DFT results

According to DFT-PBEsol, InAlN2 (indium aluminum nitride) (R3m) (on the lattice of InGaN2) has a wavenumber of the lowest-lying optical phonon at the Brillouin zone centre (negative if imaginary) of 143.2 1/cm.

According to AM05, ZrTa2C3 (zirconium tantalum carbide) (P-3m1) (+1.2% biaxial strain in the (0001) plane) has a density of states N(E) averaged over approximately EF ± 0.4 eV of 0.285 states/eV per atom.

According to DFT-r2SCAN, HfO2 (hafnium oxide) (Pca2_1) has a calculated electronic band gap of 4.94 eV. Experimentally, HfO2 (phase not stated) has a band gap of 6.0 eV.

At the DFT-PBE level, intermetallic Ti3CuAl2 (P2/m) (+2% biaxial strain in the (001) plane) shows a calculated electronic band gap of 0.00 eV.